Simulation summary

With LDA, we obtain for P substituting for O in CuO (P42/mmc) (5% P) a density of states within about 0.4 eV of the Fermi level of 0.500 states/eV per atom.

Calculations on Cl substituting for Se (site 7 of 7) in HfZr4Se7Te3 (P3m1) (1 in 21) with rVV10 yield a density of states within about 0.4 eV of the Fermi level of 0.329 states/eV per atom.

Calculations on a neutral niobium vacancy defect (site 1 of 3) in Nb5W3 (P4/mmm, #123) (32 atoms/cell) with HSE06 yield a density of states within about 0.4 eV of the Fermi level of 0.822 states/eV per atom.

With r2SCAN, we obtain for copper-site platinum (next to 6 Ag and 6 Cu) in Ag2Cu7 (R-3, #148) (1/28 substitution) a density of states within about 0.4 eV of the Fermi level of 0.287 states/eV per atom.